Simulation summary

When Ta$_2$Nb$_3$C$_2$N$_3$ (space group No. 156) is calculated with DFT-HSE06, the density of states within about 0.4 eV of the Fermi level is 0.361 states/eV per atom. When V$_2$WMoS$_8$ (space group No. 156) is calculated with BEEF-vdW, the density of states within about 0.4 eV of the Fermi level is 0.231 states/eV per atom, the spin polarisation near the Fermi level is -37.21 % and the largest spin moment on one atom is 0.840 μB. When Ag5In4 (space group P-1) is calculated with SOGGA, the density of states within about 0.4 eV of the Fermi level is 0.333 states/eV per atom. We ran optB88-vdW on the point defect $\mathrm{W_{Al}}$ in A15 Mo$_3$Al (space group No. 223) (substituted fraction x = 1/8) and found that its density of states within about 0.4 eV of the Fermi level is 0.540 states/eV per atom. When the neutral point defect $\mathrm{V_{Cr}}$ in NbCr (space group No. 221) (32-atom simulation cell) is calculated with DFT-r2SCAN, the density of states within about 0.4 eV of the Fermi level is 1.048 states/eV per atom. When Mg$_2$ScCu$_9$ (space group No. 12) is calculated with DFT (LDA), the density of states within about 0.4 eV of the Fermi level is 0.470 states/eV per atom. We ran HSE03 on As substituting for O (site 2 of 6) in Sc3ZrO6 (space group P21/m) (1 in 24) and found that its density of states within about 0.4 eV of the Fermi level is 0.080 states/eV per atom. We ran DFT-r2SCAN on Zr$_2$PtPd (space group No. 31) and found that its density of states within about 0.4 eV of the Fermi level is 0.723 states/eV per atom, its shear modulus (Hill average) is 42.83 GPa, its Young's modulus (Hill average) is 118.1 GPa, its Poisson's ratio (Hill average) is 0.378, its longitudinal speed of sound in a polycrystal is 4.556 km/s and its transverse speed of sound in a polycrystal is 2.015 km/s. We ran DFT-PBEsol on Pd substituting for Cu in Y2ScNiCu2Al3 (space group Amm2) (1 in 8) and found that its density of states within about 0.4 eV of the Fermi level is 0.729 states/eV per atom. We ran r2SCAN+rVV10 on SnGeTe (space group No. 11) and found that its density of states within about 0.4 eV of the Fermi level is 0.181 states/eV per atom, its shear modulus (Hill average) is 14.60 GPa, its Young's modulus (Hill average) is 38.48 GPa, its energy of mixing from Sn2Te and Ge2Te in the Cmcm structure is 74.79 meV/atom and its Poisson's ratio (Hill average) is 0.317. We ran DFT-HSE06 on the point defect $\mathrm{Ca_{La}}$ in LaCuO$_3$ (space group No. 167) (substituted fraction x = 1/8) and found that its density of states within about 0.4 eV of the Fermi level is 0.156 states/eV per atom. When a neutral Co-on-Sn antisite in La5CoSn (space group P4/mmm) (28-atom cell) is calculated with DFT-PBEsol, the density of states within about 0.4 eV of the Fermi level is 1.300 states/eV per atom. When O substituting for N (site 3 of 3) in Ti8Al2CN5 (space group P-3m1) (20% O) is calculated with SCAN+rVV10, the density of states within about 0.4 eV of the Fermi level is 0.365 states/eV per atom. We ran HSE12 on Ti2MnRh2CuGa2 (space group P-4m2) and found that its density of states within about 0.4 eV of the Fermi level is 0.228 states/eV per atom. We ran OFR2 on Si substituting for Mo in Mo (space group Im-3m) (1 in 32) and found that its density of states within about 0.4 eV of the Fermi level is 0.623 states/eV per atom. When IrNi$_6$Ag (space group No. 123) is calculated with DFT-PBEsol, the density of states within about 0.4 eV of the Fermi level is 1.510 states/eV per atom, the spin polarisation near the Fermi level is -24.74 % and the largest spin moment on one atom is 0.501 μB. We ran DFT-r2SCAN on the neutral point defect $\mathrm{V_{Al}}$ (14-fold site) in MnCo$_2$Al$_3$ (space group No. 123) (24-atom simulation cell) and found that its density of states within about 0.4 eV of the Fermi level is 0.424 states/eV per atom, its spin polarisation near the Fermi level is -24.29 %, its net spin moment of the cell is 9.864 μB and its largest spin moment on one atom is 2.874 μB. When the point defect $\mathrm{Au_{Ag}}$ in Pd$_3$AgZn (space group No. 12) (substituted fraction x = 1/6) is calculated with WC, the density of states within about 0.4 eV of the Fermi level is 0.502 states/eV per atom. We ran DFT-r2SCAN on SrYCr$_2$O$_8$ (space group No. 119) and found that its density of states within about 0.4 eV of the Fermi level is 0.362 states/eV per atom, its spin polarisation near the Fermi level is 96.57 % and its largest spin moment on one atom is 0.554 μB. We ran r2SCAN+D3(BJ)-ATM+SOC on Zr$_5$Te$_4$ (space group No. 87) and found that its density of states within about 0.4 eV of the Fermi level is 0.632 states/eV per atom. When Zr$_4$RuAlC$_2$ (space group No. 187) is calculated with DFT-HSE06, the density of states within about 0.4 eV of the Fermi level is 0.437 states/eV per atom. We ran DFT-PBEsol on ZrRu$_2$Ge$_2$ (space group No. 139) and found that its density of states within about 0.4 eV of the Fermi level is 0.512 states/eV per atom, its shear modulus (Hill average) is 57.25 GPa, its Young's modulus (Hill average) is 155.6 GPa, its elastic constant C11 is 242.4 GPa, its elastic constant C12 is 146.5 GPa and its elastic constant C13 is 149.1 GPa. When Ta$_4$Nb$_2$C$_3$ (space group No. 157) is calculated with DFT-PBEsol, the density of states within about 0.4 eV of the Fermi level is 0.339 states/eV per atom. When Ti$_5$MoSe$_8$ (space group No. 1) (well-separated dopants) is calculated with HSEsol, the density of states within about 0.4 eV of the Fermi level is 0.385 states/eV per atom. We ran r2SCAN+rVV10 on VCo7 (space group P-6m2) (remark: doubtful) and found that its density of states within about 0.4 eV of the Fermi level is 0.815 states/eV per atom, its spin polarisation near the Fermi level is -61.50 % and its largest spin moment on one atom is 1.891 μB. We ran DFT-PBEsol on the neutral point defect $\mathrm{V_{Zn}}$ (next to 2 Pd and 10 Zn) in PdZn$_8$ (space group No. 139) (27-atom simulation cell) and found that its density of states within about 0.4 eV of the Fermi level is 0.258 states/eV per atom. We ran r2SCAN+D3(BJ) on the point defect $\mathrm{Nb_{Ta}}$ (next to 6 S) in TaWS$_3$Se (space group No. 1) (substituted fraction x = 1/4) and found that its density of states within about 0.4 eV of the Fermi level is 0.422 states/eV per atom. When C49 TiSi2 (space group Cmcm) is calculated with vdW-DF3-opt1, the density of states within about 0.4 eV of the Fermi level is 0.291 states/eV per atom. We ran DFT-r2SCAN on PdCuO$_2$ (space group No. 166) and found that its density of states within about 0.4 eV of the Fermi level is 0.752 states/eV per atom. When LaGa2Si2 (space group P-3m1) is calculated with DFT-r2SCAN, the density of states within about 0.4 eV of the Fermi level is 0.366 states/eV per atom. We ran DFT-PBEsol on the neutral point defect $\mathrm{v_{V}}$ (site 3 of 3) in HfV$_3$Al$_2$C$_2$ (space group No. 156) (32-atom simulation cell) and found that its density of states within about 0.4 eV of the Fermi level is 0.528 states/eV per atom. When ZrMn$_6$AlSn$_5$ (space group No. 187) is calculated with AM05 (remark: doubtful: the average over energy may be far from the value at the Fermi level itself, and can even change the other way), the density of states within about 0.4 eV of the Fermi level is 0.648 states/eV per atom and the spin polarisation near the Fermi level is 7.42 %.